Computed values

oxygen vacancy occupied by two hydrogen atoms in low-density amorphous InGaZnO<sub>4</sub> (5.24 g/cm³) by HISS (remark: a learned potential made the glass; not checked against measurements) -> standard deviation over sites of the reaction energy per H of filling the vacancy from H2 gas (charge 0 when empty and 0 when filled, Fermi level at the conduction band minimum) 0.26 eV, standard deviation over sites of the reaction energy per H of filling the vacancy from H2 gas (charge +2 when empty and 0 when filled, Fermi level at the conduction band minimum) 0.30 eV
an O vacancy holding one H in amorphous Ga-Zn oxide (Ga:Zn = 1:2) by r2SCAN (remark: a learned potential made the glass; not checked against measurements) -> standard deviation over sites of the reaction energy per H of filling the vacancy from H2 gas (charge 0 when empty and +1 when filled, Fermi level at the conduction band minimum) 0.25 eV, standard deviation over sites of the reaction energy per H of filling the vacancy from H2 gas (charge +2 when empty and +1 when filled, Fermi level at the conduction band minimum) 0.35 eV
H at an O vacancy site in amorphous In Ga oxide with In and Ga in the atomic ratio 1:5 by HSE06 (relaxed in HSE06) (remark: a learned potential made the glass; not checked against measurements) -> standard deviation over sites of the reaction energy per H of filling the vacancy from H2 gas (charge 0 when empty and +1 when filled, Fermi level at the conduction band minimum) 0.37 eV, standard deviation over sites of the reaction energy per H of filling the vacancy from H2 gas (charge +2 when empty and +1 when filled, Fermi level at the conduction band minimum) 0.62 eV
O vacancy with two H inside, in amorphous InGaZnO (cation ratio In:Ga:Zn = 1:1:4) by HSE06 (remark: a learned potential made the glass; not checked against measurements) -> standard deviation over sites of the reaction energy per H of filling the vacancy from H2 gas (charge 0 when empty and 0 when filled, Fermi level at the conduction band minimum) 0.21 eV, standard deviation over sites of the reaction energy per H of filling the vacancy from H2 gas (charge +2 when empty and 0 when filled, Fermi level at the conduction band minimum) 0.19 eV
an O vacancy holding two H in amorphous In-Ga-Zn oxide (In:Ga:Zn = 1:4:1) by HSE06 (relaxed in HSE06) (remark: a learned potential made the glass; not checked against measurements) -> standard deviation over sites of the reaction energy per H of filling the vacancy from H2 gas (charge 0 when empty and 0 when filled, Fermi level at the conduction band minimum) 0.24 eV, standard deviation over sites of the reaction energy per H of filling the vacancy from H2 gas (charge +2 when empty and 0 when filled, Fermi level at the conduction band minimum) 0.24 eV
O vacancy that has trapped two H in amorphous In<sub>2</sub>O<sub>3</sub> by HSE06 (relaxed in HSE06) (remark: a learned potential made the glass; not checked against measurements) -> standard deviation over sites of the reaction energy per H of filling the vacancy from H2 gas (charge +2 when empty and 0 when filled, Fermi level at the conduction band minimum) 0.24 eV
H_O (one H on an O site) in amorphous In-Ga-Zn oxide with In:Ga:Zn = 3:1:2 by r2SCAN (remark: a learned potential made the glass; not checked against measurements) -> standard deviation over sites of the reaction energy per H of filling the vacancy from H2 gas (charge 0 when empty and +1 when filled, Fermi level at the conduction band minimum) 0.46 eV, standard deviation over sites of the reaction energy per H of filling the vacancy from H2 gas (charge +2 when empty and +1 when filled, Fermi level at the conduction band minimum) 0.41 eV
O vacancy with two H inside, in amorphous InGaZnO (cation ratio In:Ga:Zn = 1:3:2) by HSE06 (relaxed in HSE06) (remark: a learned potential made the glass; not checked against measurements) -> standard deviation over sites of the reaction energy per H of filling the vacancy from H2 gas (charge 0 when empty and 0 when filled, Fermi level at the conduction band minimum) 0.08 eV, standard deviation over sites of the reaction energy per H of filling the vacancy from H2 gas (charge +2 when empty and 0 when filled, Fermi level at the conduction band minimum) 0.30 eV
O vacancy occupied by a single H atom in a-Ga<sub>2</sub>O<sub>3</sub> by r2SCAN (remark: a learned potential made the glass; not checked against measurements) -> standard deviation over sites of the reaction energy per H of filling the vacancy from H2 gas (charge 0 when empty and +1 when filled, Fermi level at the conduction band minimum) 0.31 eV, standard deviation over sites of the reaction energy per H of filling the vacancy from H2 gas (charge +2 when empty and +1 when filled, Fermi level at the conduction band minimum) 0.50 eV
H at an O vacancy site in amorphous In Ga oxide with In and Ga in the atomic ratio 2:1 by r2SCAN (remark: a learned potential made the glass; not checked against measurements) -> standard deviation over sites of the reaction energy per H of filling the vacancy from H2 gas (charge 0 when empty and +1 when filled, Fermi level at the conduction band minimum) 0.20 eV, standard deviation over sites of the reaction energy per H of filling the vacancy from H2 gas (charge +2 when empty and +1 when filled, Fermi level at the conduction band minimum) 0.48 eV
an O vacancy holding one H in amorphous In-Ga-Zn oxide (In:Ga:Zn = 5:1:6) by HISS (remark: a learned potential made the glass; not checked against measurements) -> standard deviation over sites of the reaction energy per H of filling the vacancy from H2 gas (charge 0 when empty and +1 when filled, Fermi level at the conduction band minimum) 0.40 eV, standard deviation over sites of the reaction energy per H of filling the vacancy from H2 gas (charge +2 when empty and +1 when filled, Fermi level at the conduction band minimum) 0.54 eV
H at an O vacancy site in amorphous In Ga oxide with In and Ga in the atomic ratio 3:1 by r2SCAN (remark: a learned potential made the glass; not checked against measurements) -> standard deviation over sites of the reaction energy per H of filling the vacancy from H2 gas (charge 0 when empty and +1 when filled, Fermi level at the conduction band minimum) 0.22 eV, standard deviation over sites of the reaction energy per H of filling the vacancy from H2 gas (charge +2 when empty and +1 when filled, Fermi level at the conduction band minimum) 0.45 eV